Computed values

DFT-HSE06 predicts that the La_Al–Oᵢ complex in α-Al₂O₃ (charge +2, spin 1, about C1 symmetry) has a N↑ − N↓ summed over all Al atoms of -0.01 electrons, a N↑ − N↓ summed over all La atoms of 0.02 electrons and a N↑ − N↓ summed over all O atoms of 1.99 electrons.
RPBE//r2SCAN+rVV10 gives the reaction P2(g) → P2* (adsorption of a growth species) on clean GaSb (110) facet (1.58 nm² cell) (remark: not checked against measurements; includes a rearrangement of the surface) an adsorption energy (negative values indicate binding) of -0.45 eV.
DFT-r2SCAN gives an H atom (neighbours Ga at 1.57 Å (which has 3 O), Ga at 1.85 Å (3 O); nearest O at 2.51 and 2.72 Å; H at 2.08 Å) at an O vacancy holding two H (charge 0; as two H on metals; the missing O was bonded to 2 Ga and 1 Zn; nearest metals Ga at 1.7 Å, Ga at 2.0 Å, Zn at 2.4 Å, Zn at 3.0 Å and Zn at 3.3 Å) in amorphous Ga-Zn oxide (Ga:Zn = 1:1) (remark: such values missed their lab check, which had only other elements; a learned potential made the glass) a ²H NMR quadrupolar coupling parameter C_Q of 0.101 MHz and an electric field gradient asymmetry parameter of 0.06.
G0W0@ωB97X-D3(BJ)//ωB97X-D3(BJ) gives gaseous ZnCl(OCH2CF3) (name: chloro(2,2,2-trifluoroethoxo)zinc) (remark: not checked against measurements) a binding energy of the occupied level numbered 2 from the HOMO, degenerate sets counted once of 11.6 eV, a binding energy of the occupied level numbered 3 from the HOMO, degenerate sets counted once of 11.9 eV, a binding energy of the occupied level numbered 4 from the HOMO, degenerate sets counted once of 11.9 eV, a binding energy of the occupied level numbered 5 from the HOMO, degenerate sets counted once of 13.3 eV, a binding energy of the occupied level numbered 6 from the HOMO, degenerate sets counted once of 14.9 eV and a binding energy of the occupied level numbered 7 from the HOMO, degenerate sets counted once of 15.6 eV.